First-principles data

bare NiAl(110), surface Ni atom (bonded to 6 Al and 3 Ni, and to C of the adsorbate; 0.2 Å below the adsorbate-free surface's top heavy atom) beside intact adsorbed CO2, coverage 1.08 per nm²; RPBE ΔSCF on r2SCAN+rVV10 geometries (remark: its lab check passed, but had no case like this; at best metastable, as a reacted form is lower); core-level Ni 2p3/2 binding energy (from the Fermi level, calibrated to one measured line): 853.07 eV; core-level Ni 2p3/2 binding-energy shift (relative to the substrate's own line): 0.20 eV
clean NiSi(010) surface (indexed in Pnma with b as the shortest axis), surface Ni atom (bonded to 4 Si, and to Cl and Hf of the adsorbate; 0.3 Å above the adsorbate-free surface's top heavy atom) beside intact adsorbed HfCl4, coverage 0.89 per nm²; PBEsol ΔSCF on r2SCAN+rVV10 geometries (remark: its lab check passed, but had no case like this; the thin slab distorts; the surface is metastable, as it has a lower form; its calibration, in a metal, may not carry over); core-level Ni 2p3/2 binding energy (from the Fermi level, calibrated to one measured line): 852.96 eV